An In atom (neighbours O at 2.06, 2.06, 2.10, 2.16 and 2.35 Å; nearest metal Ga at 3.17 Å; 6.18 Å from the defect) at an O vacancy (charge +1; the missing O was bonded to 1 In, 1 Ga and 2 Zn; nearest metals Ga at 2.0 Å, In at 2.1 Å, Zn at 2.7 Å, Zn at 2.8 Å and In at 3.3 Å) in underdense amorphous InGaZnO₄ of density 4.75 g/cm³ was studied in DFT-r2SCAN (remark: not checked against measurements; a learned potential made the glass; this method's Ga and In couplings were 30 to 70% too small in two measured radicals; the isotropic part lacks core polarization; this form is never the stable one in HSE06), where its ¹¹⁵In Fermi contact hyperfine coupling equals 91.3 MHz, its ¹¹⁵In hyperfine coupling tensor principal component (smallest in magnitude) equals 88.8 MHz, its intermediate-magnitude principal value of the ¹¹⁵In hyperfine tensor equals 89.0 MHz and its ¹¹⁵In hyperfine coupling tensor principal component (largest in magnitude) equals 96.0 MHz.